Calculated properties

- an extra N atom in amorphous W4N, mean over cells, at the highest saddle of the easiest endless path: r²SCAN (remark: a learned potential made the glass) distance from N to the nearest host atom 1.95 Å, coordination number of N 4